Relaxed structures from a DFT study of interstitial Ga near the interface of amorphous Al2O3 on amorphous InGaZn4O7

They can include metastable forms and reference structures, such as a clean host or a free molecule. Learned potentials proposed many of the starting structures, and made any amorphous part.

A periodic cell (Al52Ga12In11O155Zn44, charge +1), relaxed in r2SCAN:
274
Lattice="11 0 0 0 11 0 0 0 25.5228" pbc="T T T"
Al 3.615 1.379 0.036
Zn 3.565 4.41 0.064
Zn 0.542 1.353 0.193
O 5.511 3.904 0.179
O 8.564 7.78 0.182
Al 10.669 4.605 0.363
Zn 2.245 6.977 0.373
Zn 5.086 8.661 0.388
Ga 6.639 0.518 0.517
Zn 10.513 7.928 0.471
O 6.998 9.748 0.586
In 7.559 5.835 0.672
O 3.205 8.866 0.792
Zn 8.611 2.317 1.431
O 2.979 5.616 1.447
O 5.999 7.216 1.433
O 3.943 1.885 1.699
O 10.414 1.562 1.824
O 6.87 1.37 2.128
O 7.751 3.989 2.059
O 0.867 7.606 2.099
In 7.737 8.457 2.123
O 10.837 4.481 2.153
In 5.698 3.195 2.272
Zn 4.46 6.516 2.384
Zn 1.348 5.701 2.587
O 8.673 6.596 2.567
Zn 2.366 8.887 2.619
Zn 10.681 10.889 2.752
Ga 3.043 0.948 3.028
O 9.538 9.344 2.953
O 1.654 10.672 3.013
Zn 0.321 2.77 3.164
O 4.847 4.863 3.312
Zn 10.472 7.662 3.524
In 8.933 4.805 3.633
O 3.781 7.9 3.622
O 6.953 9.601 3.647
O 2.143 2.405 3.806
O 4.384 10.97 3.806
Zn 6.3 0.623 3.853
O 5.485 2.5 4.372
O 1.939 5.442 4.449
Zn 5.268 8.942 4.401
Ga 8.649 10.006 4.606
O 10.18 3.342 4.705
In 3.417 3.818 4.658
O 10.283 0.152 4.768
Zn 5.739 5.713 4.815
O 0.919 8.364 4.851
O 9.946 6.296 5.025
Zn 2.598 7.274 5.069
Zn 1.052 10.315 5.057
O 7.56 4.981 5.277
O 7.674 0.437 5.352
O 6.359 7.366 5.491
Zn 4.265 0.474 5.689
In 0.363 4.796 5.739
O 8.909 8.633 5.818
Zn 9.419 1.558 5.896
Ga 8.123 6.838 5.882
O 4.644 4.632 6.082
O 2.408 0.151 6.163
In 6.439 3.208 6.175
O 5.074 9.73 6.178
O 1.815 3.513 6.614
In 10.751 7.928 6.59
O 3.25 7.675 6.834
Zn 1.493 1.589 6.95
Zn 6.642 10.782 6.888
O 5.37 1.427 7.008
Zn 5.304 8.094 7.146
O 8.193 2.443 7.154
O 0.559 6.118 7.42
Zn 2.787 9.546 7.408
O 10.694 1.422 7.568
O 0.801 9.336 7.617
O 8.729 6.824 7.704
Zn 4.667 5.077 7.963
O 6.231 3.995 8.221
Zn 2.308 6.755 8.225
O 5.638 6.724 8.416
O 6.769 9.659 8.438
Zn 4.23 1.124 8.541
Zn 9.712 2.829 8.522
Ga 1.957 3.746 8.473
Zn 0.058 10.797 8.599
O 2.538 2.027 8.845
Zn 6.995 2.31 8.778
Zn 7.309 5.572 8.804
Zn 10.245 5.687 8.935
O 3.833 10.239 8.918
O 3.083 5.04 9.066
In 8.293 8.432 9.07
O 8.787 4.432 9.342
O 0.376 3.925 9.372
O 9.485 10.06 9.611
O 5.676 1.367 9.903
O 2.453 7.553 9.927
O 8.595 2 10.085
Zn 5.697 10.212 10.053
O 10.464 7.08 10.265
Zn 5.473 7.187 10.26
O 1.129 10.868 10.253
O 7.526 7.036 10.401
Ga 8.516 0.281 10.687
In 2.847 9.5 10.666
In 2.151 1.585 10.923
Ga 8.422 3.647 11.087
Zn 3.396 5.019 11.124
Ga 1.102 7.14 11.085
O 4.833 8.785 11.19
Zn 0.358 4.258 11.33
Zn 10.728 9.765 11.262
Ga 5.382 2.425 11.37
O 6.631 3.787 11.436
O 7.123 10.405 11.387
O 3.657 3.094 11.489
O 4.932 5.984 11.677
Zn 8.977 6.898 11.733
O 3.478 0.203 11.797
O 9.593 4.871 11.846
O 1.243 8.732 12.007
O 9.667 0.198 12.148
O 0.673 2.496 12.098
O 1.601 5.61 12.073
O 9.448 8.617 12.579
Zn 6.393 5.264 12.778
Zn 5.278 7.954 12.839
Ga 10.176 1.722 12.948
O 8.592 2.675 13.033
Zn 7.954 9.773 13.032
O 5.592 1.6 13.131
Al 4.098 0.455 13.389
O 8 6.161 13.612
Zn 0.083 8.634 13.629
Zn 9.596 5.067 13.802
Zn 4.335 3.161 14.049
Al 1.503 5.755 14.046
Ga 7.153 2.277 14.137
O 2.602 7.313 14.121
O 6.691 8.549 14.127
O 3.158 1.627 14.22
Zn 1.511 2.571 14.171
Ga 4.223 6.338 14.24
O 10.983 6.783 14.193
O 0.274 4.22 14.306
O 3.071 4.698 14.261
O 4.255 9.89 14.33
O 6.241 3.982 14.38
O 0.005 1.344 14.49
O 7.21 10.94 14.597
O 1.258 9.729 14.79
Al 7.68 7.296 14.951
Al 2.8 8.868 14.951
Al 5.866 9.866 15.245
Al 0.35 0.049 15.567
O 7.946 2.017 15.867
O 9.114 7.838 15.903
Al 8.178 0.297 16.02
Al 10.84 6.852 15.98
O 9.69 10.438 15.951
O 1.844 3.17 16.148
Al 5.995 4.732 16.074
O 1.382 5.733 16.052
O 4.364 5.792 16.102
O 4.657 3.306 16.213
Al 0.276 4.217 16.15
Al 3.11 4.392 16.235
O 6.856 6.377 16.215
O 9.862 5.419 16.401
O 5.302 0.221 16.547
O 3.146 8.348 16.608
O 6.388 8.972 16.706
Al 9.737 9.045 17.021
O 0.888 0.523 17.084
O 7.339 4.134 17.122
O 0.312 8.238 17.07
Al 4.725 1.798 17.154
O 10.676 3.058 17.295
Al 1.411 2.102 17.542
Al 8.503 5.381 17.536
Al 7.716 2.457 17.612
Al 3.55 6.564 17.578
O 7.686 0.143 17.746
Al 6.455 7.534 17.83
O 3.187 1.568 17.934
Al 1.883 8.684 17.852
O 3.107 4.816 17.981
Al 6.047 10.31 17.995
O 6.053 2.325 18.294
O 5.071 6.62 18.498
O 7.795 6.643 18.569
O 2.398 7.255 18.688
O 9.441 9.512 18.689
O 8.947 1.998 18.844
O 2.189 10.059 18.863
O 1.279 2.94 19.132
Al 10.348 3.209 19.064
O 9.219 4.636 19.053
O 6.002 8.883 19.097
Al 8.985 0.245 19.247
O 5.028 0.161 19.334
Al 3.255 0.412 19.254
Al 2.545 4.216 19.555
Al 5.71 3.153 19.799
O 6.479 4.728 20.075
O 1.132 5.346 20.094
Al 5.22 5.973 20.147
Al 9.966 8.564 20.081
O 3.952 3.147 20.151
Al 8.227 5.649 20.152
O 0.691 8.459 20.175
O 10.653 0.319 20.271
Al 1.982 7.015 20.384
O 9.336 7.038 20.472
Al 1.16 10.185 20.452
O 7.765 10.97 20.542
Al 5.029 8.692 20.586
O 3.587 5.611 20.664
O 2.423 0.45 20.822
Al 6.078 0.394 20.858
O 10.491 3.094 20.936
O 3.301 8.374 21.005
O 5.896 2.106 21.198
O 5.859 7.219 21.222
Al 0.573 4.39 21.439
O 9.461 9.241 21.64
Al 10.735 1.5 21.68
O 5.31 10.028 21.671
Al 4.226 2.666 21.897
O 8.389 5.572 22.022
O 2.196 3.799 22.066
O 1.831 6.676 22.17
Al 9.018 7.332 22.201
Al 8.395 10.559 22.234
O 0.915 10.116 22.385
O 9.231 1.191 22.542
Al 3.284 5.373 22.543
Al 2.328 0.353 22.612
O 3.945 1.172 22.801
O 4.71 4.122 22.838
Al 2.974 8.105 22.781
O 1.052 1.669 22.946
O 6.838 0.356 23.017
O 10.794 4.836 22.984
O 7.634 7.949 23.044
Al 5.97 7.257 23.118
O 4.207 6.861 23.188
Al 8.955 4.607 23.35
O 10.433 7.538 23.273
O 7.544 3.417 23.407
Al 10.602 9.351 23.412
Al 5.067 10.596 23.402
O 3.245 9.872 23.5
Al 7.888 1.702 23.572
Al 0.804 6.392 23.68
Al 1.63 3.311 23.797
O 8.957 9.993 23.904
Al 6.035 4.246 24.02
O 2.271 5.129 24.116
O 5.745 8.902 24.101
O 6.528 5.907 24.229
O 1.924 7.899 24.249
Al 7.706 8.922 24.57
O 3.017 2.771 24.759
Al 2.113 9.596 25.033
O 5.043 0.437 25.095
O 0.39 3.189 25.13
O 9.067 4.757 25.132
O 0.286 9.571 25.123
O 8.009 1.503 25.291
O 0.325 6.173 25.442
O 2.168 0.352 25.498

A periodic cell (Al52Ga12In11O155Zn44, charge +1), relaxed in r2SCAN:
274
Lattice="11 0 0 0 11 0 0 0 25.5228" pbc="T T T"
Al 3.632 1.371 0.053
Zn 3.588 4.417 0.053
Zn 0.555 1.339 0.194
O 5.54 3.918 0.176
O 8.561 7.753 0.178
Al 10.688 4.589 0.364
Zn 2.25 6.98 0.388
Zn 10.515 7.91 0.441
Zn 5.09 8.647 0.394
Ga 6.658 0.508 0.524
O 7.011 9.739 0.597
In 7.557 5.813 0.667
O 3.213 8.853 0.804
Zn 8.625 2.318 1.427
O 2.988 5.605 1.448
O 6.008 7.198 1.436
O 3.956 1.882 1.713
O 10.42 1.554 1.824
O 6.884 1.372 2.131
O 7.75 3.986 2.064
O 0.872 7.599 2.08
In 7.741 8.442 2.125
O 10.841 4.472 2.154
In 5.697 3.186 2.273
Zn 4.464 6.509 2.383
Zn 1.347 5.697 2.577
O 8.697 6.596 2.573
Zn 2.355 8.885 2.633
Zn 10.7 10.883 2.767
Ga 3.041 0.938 3.037
O 9.534 9.347 2.951
O 1.658 10.668 3.028
Zn 0.322 2.766 3.161
O 4.857 4.855 3.316
Zn 10.466 7.653 3.494
In 8.927 4.804 3.636
O 3.781 7.887 3.62
O 6.947 9.579 3.652
Zn 6.315 0.598 3.833
O 2.143 2.408 3.799
O 4.4 10.953 3.785
O 5.454 2.474 4.389
O 1.925 5.445 4.444
Zn 5.242 8.959 4.402
In 3.404 3.83 4.645
Ga 8.649 9.999 4.6
O 10.17 3.343 4.7
O 10.276 0.15 4.771
Zn 5.725 5.733 4.82
O 0.919 8.35 4.811
O 9.933 6.296 5.035
Zn 2.595 7.267 5.063
Zn 1.03 10.304 5.14
O 7.546 4.99 5.277
O 7.66 0.417 5.351
O 6.353 7.379 5.503
Zn 4.316 0.548 5.651
In 0.343 4.813 5.739
O 8.905 8.632 5.819
Zn 9.408 1.578 5.858
Ga 8.115 6.847 5.893
O 2.454 0.233 6.112
O 4.63 4.638 6.074
In 6.429 3.222 6.16
O 5.014 9.739 6.188
O 1.797 3.56 6.612
In 10.753 7.931 6.557
O 3.246 7.683 6.826
Zn 1.512 1.63 6.929
Zn 6.633 10.742 6.882
O 5.408 1.421 7.041
O 8.177 2.441 7.125
Zn 5.337 8.099 7.161
Zn 2.869 9.592 7.301
O 0.521 6.145 7.44
O 0.806 9.467 7.407
O 10.697 1.484 7.523
O 8.701 6.827 7.72
Zn 4.638 5.062 7.962
O 6.192 3.962 8.217
Zn 2.295 6.789 8.212
O 5.62 6.699 8.417
O 6.752 9.567 8.404
Zn 4.204 1.163 8.539
Zn 9.683 2.842 8.481
Ga 1.909 3.791 8.47
Zn 0.017 10.823 8.486
Zn 6.936 2.242 8.716
Zn 7.274 5.562 8.747
O 2.525 2.08 8.823
O 3.822 10.27 8.883
O 3.041 5.094 9.043
Zn 10.206 5.71 8.96
In 8.305 8.406 9.144
O 8.752 4.421 9.27
O 0.354 3.974 9.406
O 9.498 10.079 9.588
O 5.664 1.312 9.916
O 2.189 7.672 9.868
Zn 5.625 10.146 9.999
O 8.552 1.964 10.052
O 1.13 10.95 10.124
Zn 5.523 7.193 10.272
O 7.495 7.003 10.435
O 10.269 7.101 10.352
In 2.77 9.548 10.59
Ga 8.466 0.256 10.672
In 2.115 1.637 10.914
Ga 8.356 3.635 10.976
Zn 3.288 4.974 11.08
Ga 0.944 7.187 11.102
O 4.67 8.729 11.132
Zn 10.806 9.99 11.183
O 7.134 10.216 11.263
Ga 5.352 2.405 11.36
O 3.627 3.079 11.418
O 6.586 3.782 11.399
Zn 0.341 4.286 11.398
O 4.819 5.938 11.6
O 3.341 0.187 11.818
O 9.534 4.772 11.808
Zn 8.867 6.807 11.85
O 1.597 5.686 12.042
O 0.995 8.789 12.013
O 0.593 2.486 12.088
O 9.585 0.116 12.172
Zn 4.408 7.579 12.658
Zn 6.249 5.22 12.763
Ga 10.127 1.672 12.988
Zn 7.71 9.716 13.017
O 5.538 1.534 13.071
O 8.514 2.587 13.065
O 9.08 8.328 13.289
Al 4.008 0.5 13.391
O 7.946 6.007 13.554
Zn 9.222 4.59 13.749
Zn 10.974 8.604 13.711
O 2.823 7.566 13.806
Al 1.88 6.042 14.041
Zn 1.454 2.737 14.137
Zn 4.298 3.202 14.105
O 3.082 1.685 14.217
Ga 7.074 2.106 14.167
O 2.771 4.463 14.244
O 0.247 6.772 14.293
O 6.636 8.541 14.295
O 6.215 3.881 14.362
O 4.249 10.012 14.373
O 0.051 1.285 14.458
O 10.796 3.97 14.484
O 7.195 10.98 14.592
Ga 5.389 6.859 14.687
Al 8.063 7.439 14.691
O 1.253 9.722 14.784
Al 2.839 8.955 14.9
Al 5.835 9.913 15.29
Al 0.347 0.021 15.567
O 7.876 1.969 15.903
O 6.78 6.479 15.923
O 4.439 5.73 16.011
O 1.875 6.025 16.027
O 9.221 7.686 16.032
O 9.692 10.384 15.967
Al 8.17 0.259 16.08
Al 2.966 4.447 16.148
Al 6.024 4.669 16.063
Al 0.194 6.799 16.073
O 4.608 3.292 16.207
Al 10.894 3.89 16.208
O 1.578 3.239 16.301
O 3.23 8.411 16.54
O 5.379 0.262 16.594
O 10.299 5.472 16.804
O 6.317 8.997 16.756
O 7.524 4.3 16.996
Al 9.811 8.98 17.049
O 0.894 0.548 17.076
O 0.442 8.295 17.085
Al 4.879 1.852 17.19
O 9.928 2.972 17.302
Al 3.496 6.518 17.431
Al 1.643 1.989 17.568
Al 8.046 2.652 17.579
Al 8.736 5.424 17.643
O 7.762 0.013 17.799
Al 6.447 7.555 17.817
Al 2.012 8.721 17.828
O 3.124 4.771 17.935
O 3.315 1.556 17.976
Al 6.096 10.308 18.042
O 6.227 2.463 18.231
O 5.062 6.595 18.4
O 7.805 6.647 18.502
O 2.469 7.264 18.654
O 9.529 9.47 18.719
O 2.284 10.079 18.873
O 1.148 2.961 18.958
O 8.84 1.937 19.112
O 5.993 8.867 19.131
Al 10.257 3.108 19.155
O 9.191 4.605 19.199
Al 8.971 0.175 19.284
Al 3.374 0.396 19.314
O 5.14 0.222 19.369
Al 2.544 4.217 19.493
Al 5.777 3.151 19.774
O 3.973 3.136 20.117
O 6.473 4.758 20.077
O 1.159 5.322 20.077
Al 5.199 5.987 20.067
Al 10.03 8.546 20.116
Al 8.164 5.666 20.201
O 0.754 8.434 20.195
O 10.711 0.281 20.297
Al 2.041 6.998 20.355
O 9.281 7.063 20.478
Al 1.219 10.168 20.458
O 3.588 5.614 20.635
Al 5.053 8.683 20.616
O 7.788 10.842 20.599
O 2.471 0.457 20.835
Al 6.147 0.396 20.939
O 10.576 3.049 20.979
O 3.323 8.373 21.012
O 5.934 2.125 21.196
O 5.868 7.187 21.202
Al 0.609 4.39 21.445
Al 10.774 1.449 21.71
O 9.558 9.225 21.695
O 5.303 10.028 21.69
Al 4.253 2.668 21.875
O 2.227 3.778 22.061
O 8.396 5.581 22.058
O 1.849 6.655 22.159
Al 9.036 7.327 22.223
Al 8.431 10.51 22.269
O 0.975 10.096 22.4
Al 3.307 5.366 22.527
Al 2.37 0.345 22.629
O 9.26 1.155 22.56
O 3.982 1.178 22.803
O 4.731 4.122 22.826
Al 2.982 8.097 22.78
O 6.851 0.355 23.004
O 1.089 1.642 22.977
O 10.815 4.83 22.983
O 7.636 7.981 23.014
Al 5.984 7.245 23.102
O 4.223 6.858 23.178
O 10.448 7.511 23.301
O 7.57 3.407 23.404
Al 8.983 4.596 23.358
Al 10.631 9.333 23.405
Al 5.077 10.586 23.419
O 3.274 9.867 23.522
Al 7.913 1.691 23.569
Al 0.833 6.372 23.68
Al 1.664 3.292 23.8
O 8.975 9.971 23.937
Al 6.057 4.243 24.005
O 2.296 5.115 24.106
O 5.762 8.89 24.115
O 6.549 5.906 24.216
O 1.943 7.886 24.249
Al 7.708 8.906 24.578
O 3.047 2.764 24.771
Al 2.129 9.588 25.04
O 5.061 0.43 25.107
O 0.414 3.178 25.129
O 9.082 4.739 25.141
O 0.305 9.559 25.121
O 8.019 1.496 25.291
O 0.348 6.153 25.443
O 2.188 0.342 25.518

A periodic cell (Al52Ga12In11O155Zn44, charge +2, net moment 1 μB), relaxed in r2SCAN:
274
Lattice="11 0 0 0 11 0 0 0 25.5228" pbc="T T T"
Al 3.629 1.384 0.037
Zn 3.586 4.414 0.06
Zn 0.559 1.357 0.198
O 5.531 3.91 0.176
O 8.577 7.783 0.187
Al 10.686 4.609 0.363
Zn 2.272 6.967 0.354
Zn 5.099 8.66 0.384
Ga 6.651 0.519 0.521
Zn 10.53 7.927 0.46
O 7.012 9.75 0.594
In 7.572 5.837 0.663
O 3.216 8.858 0.792
Zn 8.623 2.322 1.425
O 2.992 5.615 1.449
O 6.012 7.214 1.433
O 3.959 1.889 1.702
O 10.421 1.563 1.826
O 6.883 1.366 2.138
O 7.76 3.994 2.057
O 0.866 7.611 2.104
In 7.739 8.457 2.13
O 10.845 4.485 2.154
In 5.714 3.196 2.269
Zn 4.473 6.519 2.381
Zn 1.354 5.709 2.579
O 8.692 6.604 2.58
Zn 2.372 8.881 2.614
Zn 10.662 10.89 2.754
Ga 3.048 0.948 3.019
O 9.529 9.343 2.986
O 1.653 10.674 3.005
Zn 0.323 2.778 3.163
O 4.867 4.869 3.319
Zn 10.469 7.651 3.518
In 8.931 4.81 3.638
O 3.784 7.891 3.631
O 6.944 9.561 3.686
Zn 6.303 0.6 3.848
O 2.144 2.4 3.808
O 4.382 10.964 3.812
O 5.475 2.489 4.376
Zn 5.251 8.93 4.445
O 1.933 5.441 4.451
In 3.42 3.825 4.628
Ga 8.647 9.982 4.638
O 10.178 3.35 4.706
O 10.275 0.146 4.784
Zn 5.73 5.736 4.833
O 0.936 8.379 4.855
Zn 1.073 10.338 5.009
O 9.937 6.312 5.057
Zn 2.607 7.263 5.077
O 7.55 4.99 5.278
O 7.653 0.404 5.38
O 6.343 7.362 5.592
Zn 4.258 0.494 5.682
In 0.356 4.805 5.744
Zn 9.401 1.548 5.895
Ga 8.122 6.829 5.922
O 8.905 8.632 5.891
O 4.624 4.632 6.079
O 2.394 0.165 6.165
In 6.427 3.213 6.158
O 4.984 9.707 6.221
O 1.786 3.517 6.641
In 10.783 7.96 6.585
Zn 1.456 1.593 6.944
O 3.249 7.631 6.856
Zn 6.598 10.727 6.884
O 5.376 1.409 7.027
O 8.184 2.458 7.138
Zn 5.303 8.067 7.234
O 0.528 6.129 7.437
Zn 2.827 9.54 7.354
O 10.667 1.4 7.583
O 0.844 9.29 7.705
O 8.634 6.772 7.766
Zn 4.613 5.053 7.955
O 6.183 3.966 8.213
Zn 2.277 6.757 8.246
O 6.694 9.561 8.425
Zn 4.2 1.138 8.534
Zn 9.681 2.817 8.517
Ga 1.924 3.746 8.491
O 5.542 6.676 8.558
Zn 0.023 10.768 8.592
Zn 6.959 2.274 8.732
Zn 7.246 5.533 8.806
O 2.514 2.029 8.864
Zn 10.19 5.688 8.914
O 3.797 10.252 8.928
O 3.061 5.022 9.123
In 8.229 8.376 9.129
O 8.75 4.415 9.347
O 0.333 3.925 9.371
O 9.417 10.035 9.611
O 5.659 1.355 9.912
O 2.43 7.513 9.967
Zn 5.626 10.191 10.011
O 8.533 1.974 10.082
O 10.395 7.074 10.273
O 1.062 10.886 10.273
Zn 5.412 7.101 10.412
O 7.437 6.996 10.504
In 2.75 9.506 10.621
Ga 8.425 0.252 10.67
In 2.131 1.584 10.925
Ga 8.392 3.633 11.065
Ga 1.039 7.133 11.083
Zn 3.339 5.012 11.156
O 4.735 8.754 11.15
Zn 0.308 4.248 11.315
Zn 10.661 9.769 11.255
Ga 5.368 2.438 11.355
O 6.587 3.842 11.393
O 7.057 10.32 11.382
O 3.647 3.099 11.502
O 3.454 0.182 11.784
Zn 8.954 6.892 11.762
O 9.552 4.859 11.857
O 1.178 8.735 11.986
O 0.64 2.489 12.088
O 1.554 5.601 12.071
O 4.789 6.008 12.106
O 9.567 0.185 12.153
O 9.409 8.611 12.616
Zn 6.514 5.23 12.785
Zn 5.323 8.348 12.841
Ga 10.145 1.708 12.923
O 8.559 2.67 13.007
O 5.593 1.603 13.122
Zn 7.99 9.837 13.058
Al 4.09 0.461 13.363
O 8.021 6.17 13.641
Zn 0.06 8.651 13.628
Zn 9.601 5.054 13.81
Al 1.486 5.736 14.022
Ga 4.195 6.251 14.049
O 2.68 7.322 14.016
Ga 7.15 2.287 14.144
Zn 4.339 3.129 14.064
O 3.146 1.607 14.214
Zn 1.493 2.55 14.165
O 3.057 4.671 14.203
O 0.009 6.799 14.185
O 6.64 8.523 14.174
O 0.268 4.213 14.302
O 4.29 9.872 14.286
O 6.246 3.995 14.372
O 10.994 1.314 14.452
O 7.221 10.915 14.605
O 1.276 9.714 14.766
Al 2.811 8.848 14.923
Al 7.698 7.306 14.976
Al 5.866 9.891 15.301
Al 0.366 0.039 15.547
O 7.946 2.011 15.851
O 9.139 7.849 15.895
O 9.708 10.436 15.948
Al 8.198 0.294 16.024
O 1.416 5.739 16.005
O 4.386 5.807 15.989
Al 10.864 6.864 15.973
O 1.857 3.177 16.123
Al 0.291 4.219 16.146
Al 6.01 4.749 16.071
O 4.667 3.31 16.189
Al 3.119 4.408 16.195
O 6.865 6.388 16.216
O 9.895 5.433 16.404
O 5.307 0.219 16.551
O 3.157 8.338 16.574
O 6.443 8.991 16.725
O 0.925 0.525 17.049
Al 9.758 9.049 17.028
O 7.372 4.139 17.096
O 0.338 8.245 17.061
Al 4.743 1.811 17.157
O 10.685 3.052 17.276
Al 1.437 2.102 17.523
Al 8.534 5.378 17.543
Al 3.584 6.587 17.523
Al 7.737 2.461 17.609
O 7.701 0.166 17.745
Al 6.485 7.543 17.836
O 3.206 1.575 17.926
O 3.139 4.84 17.928
Al 1.907 8.69 17.853
Al 6.074 10.325 18.027
O 6.07 2.347 18.279
O 5.104 6.597 18.447
O 7.829 6.652 18.561
O 2.446 7.261 18.668
O 9.453 9.519 18.688
O 8.968 2.006 18.839
O 2.224 10.072 18.849
O 1.306 2.963 19.095
Al 10.376 3.212 19.055
O 9.245 4.638 19.051
O 5.994 8.878 19.095
O 5.059 0.183 19.344
Al 9.008 0.256 19.257
Al 3.284 0.426 19.256
Al 2.575 4.239 19.514
Al 5.731 3.165 19.797
O 3.97 3.167 20.125
O 6.505 4.74 20.059
O 1.163 5.35 20.075
Al 5.243 5.983 20.122
O 0.717 8.465 20.139
Al 9.989 8.569 20.079
Al 8.253 5.651 20.155
O 10.675 0.325 20.262
Al 2.019 7.017 20.369
Al 1.186 10.189 20.444
O 9.355 7.045 20.471
O 7.78 10.973 20.539
O 3.608 5.628 20.64
Al 5.037 8.701 20.595
O 2.439 0.463 20.814
Al 6.101 0.414 20.897
O 10.532 3.094 20.921
O 3.308 8.388 20.998
O 5.903 2.129 21.198
O 5.873 7.224 21.208
Al 0.614 4.392 21.427
O 9.489 9.248 21.638
Al 10.756 1.503 21.678
O 5.317 10.034 21.675
Al 4.215 2.689 21.887
O 8.414 5.573 22.02
O 2.236 3.795 22.061
O 1.848 6.676 22.157
Al 9.036 7.334 22.201
Al 8.416 10.562 22.231
O 0.937 10.116 22.373
O 9.249 1.197 22.536
Al 3.309 5.385 22.536
Al 2.346 0.36 22.606
O 3.959 1.184 22.79
O 4.729 4.139 22.828
Al 2.983 8.116 22.775
O 1.07 1.674 22.944
O 6.849 0.37 22.992
O 10.826 4.829 22.974
O 7.65 7.956 23.037
Al 5.987 7.264 23.111
O 4.223 6.878 23.177
Al 8.982 4.605 23.346
O 10.45 7.539 23.271
O 7.565 3.423 23.403
Al 10.619 9.356 23.406
Al 5.075 10.602 23.405
O 3.259 9.882 23.502
Al 7.905 1.708 23.567
Al 0.823 6.393 23.671
Al 1.647 3.317 23.796
O 8.969 9.998 23.901
Al 6.054 4.251 24.012
O 2.294 5.138 24.109
O 5.766 8.911 24.102
O 6.54 5.915 24.224
O 1.937 7.904 24.241
Al 7.721 8.924 24.57
O 3.034 2.775 24.757
Al 2.126 9.6 25.035
O 5.059 0.444 25.093
O 0.408 3.192 25.132
O 9.086 4.763 25.128
O 0.3 9.576 25.116
O 8.014 1.506 25.288
O 0.347 6.175 25.438
O 2.185 0.354 25.512
